DFT results

formula	symmetry	case	measured	theory	remark	result
ordered Hf0.75Zr0.25S2	P-3m1, no. 164	atomically thin sheet, 1-layer-thick film	-	PBE+D3(BJ)	-	EA 5.2 eV
ordered Sb2Se1.5Te1.5	Pm, no. 6	atomically thin sheet, 2-layer slab	-	PBE+D3(BJ)	-	EA 4.2 eV
NiClI	R3m, no. 160	atomically thin sheet, 3-layer slab	-	PBE+D3(BJ)	doubtful	electron work function 4.7 eV
(001)-oriented KSbSe2 surface	P2/c, no. 13	film 6.3 angstroms in thickness	-	LDA	-	calculated electronic band gap 1.0 eV
LaAgO2	R-3m, no. 166	Ba dopant on a La site, 1 of 7 replaced	-	PET-OMat-S (machine-learned potential)	-	substitution energy E_sub 3.4 eV
In2GaP2Sb	P3m1	(11-20) surface, 8.5 Å film	-	HSE	-	EA 3.7 eV
(010)-oriented HfPtSi surface	Pnma, no. 62	film 3.9 angstroms in thickness	-	LDA	-	electron work function 4.7 eV
InAl2P3	Imm2, no. 44	neutral vacancy on the Al sublattice, 30-site supercell	-	GGA-PBEsol	-	average outward displacement of the defect's nearest neighbors -0.179 Å; max. displacement of host atoms 0.257 Å
K2HCl	R-3m, no. 166	-	-	GGA-PBE	-	me* 0.51 m₀
W2SnMoS8	Pmm2	-	-	r2SCAN+D3(BJ)-ATM	-	volume per atom 19 Å³ per atom
(11-20)-oriented ScGaAlN3 surface	P3m1, no. 156	film 6.4 angstroms in thickness	-	r²SCAN	-	EA 2.5 eV
rock-salt PbTe	Fm-3m	-	band gap = 0.29 eV (NaCl type, at L)	rev-vdW-DF2	-	calculated electronic band gap 0.7 eV